Simulation summary

compound & case & theory & remark & effective coordination number of oxygen & average bond length of O [Å] \\
\hline
zinc-blende AlN co-doped with 4.17% Zn on the cation sublattice and 4.17% O on the anion sublattice & stress-free, one quasi-random Al46Zn2N46O2 cell & r²SCAN+rVV10 & - & 3.4 & 1.897 \\
yttrium-doped Hf0.5Zr0.5O2 in the polar Pca2_1 phase, Y on 12.5% of cation sites with compensating V_O on 3.12% of O sites & clamped to the polar phase's (001) plane at -2% biaxial strain, in its own lowest orientation, one quasi-random Hf14Zr14Y4O62 cell & r²SCAN+rVV10 & - & 3.4 & 2.138 \\
tetragonal (P42/nmc) ZrO2 with Si on 3.12% of the cation sites and Sn on 3.12% of the cation sites & stress-free, one quasi-random Zr30SiSnO64 cell & r²SCAN+rVV10 & - & 3.1 & 2.113 \\
P21/c monoclinic phase of HfO2 with Si dopants on 6.25% of cation sites and Ti co-dopants on 6.25% & stress-free, one quasi-random Hf28Si2Ti2O64 cell & r²SCAN+rVV10 & a more distorted form of the stress-free monoclinic phase is lower & 3.1 & 2.068 \\
P42/nmc-phase Hf0.75Zr0.25O2 whose cation sites are 3.12% Ca and whose O sites are 1.56% vacant, the vacancies compensating the dopant & stress-free, one quasi-random Hf23Zr8CaO63 cell & r²SCAN+rVV10 & - & 3.3 & 2.144 \\
zinc-blende-type Zn0.67Mg0.33O alloyed with Si, with cation-site fractions of 2.08% Si and 2.08% compensating vacancies & stress-free, one quasi-random Zn30Mg16SiO48 cell & r²SCAN+rVV10 & - & 3.8 & 1.942 \\
polar orthorhombic (Pca21) HfO2 with Mg on 3.12% of the cation sites and Mo on 3.12% of the cation sites & stress-free, one quasi-random Hf30MgMoO64 cell & r²SCAN+rVV10 & - & 3.4 & 2.119 \\
lutetium-doped Hf0.5Zr0.5O2 in the polar Pca2_1 phase, Lu on 6.25% of cation sites with compensating V_O on 1.56% of O sites & clamped to the polar phase's (111) plane at +2% biaxial strain, in its own lowest orientation, one quasi-random Hf15Zr15Lu2O63 cell & r²SCAN+rVV10 & - & 3.4 & 2.149 \\